Calculated properties

Compound; System; Method; Remark; Result
non-resonant production of the Sc⁺/S⁻ ion pair by electron impact on gaseous ScS; -; ωB97M-V//ωB97X-D3(BJ); "not checked against measurements; unsure, as CCSD(T) disagrees"; thermodynamic energy threshold E_thr at 0 K 8.91 eV
β-Si3N4(0001) with 6.0 NH2 and 6.0 NH per nm²; "band of the antisymmetric N-H stretch of weakly hydrogen-bonded NH2 bonded to Si (the lower in wavenumber of 2 such; one mode per cell) at the reacting site after the step Mo(CO)6 → Mo(CO)5* + CO, 1.5 nm² cell"; rev-vdW-DF2; the product may have lower forms; average interatomic distance in the bonds that stretch 1.021 Å